transfer of a single fluorine atom from adsorbed Al(CH3CH(CH2)CH3)F2 to the aluminum-terminated NiAl(100) surface leaving adsorbed Al(CH3CH(CH2)CH3)F by rev-vdW-DF2 => transition-state Al–F bond length for the bond being broken 3.13 Å, magnitude of the imaginary frequency at the transition state in the rigid-slab approximation 50 1/cm, net Bader charge of the adsorbate at the transition state -1.57 e, ZPE(TS) − ZPE(reactant state) -0.02 eV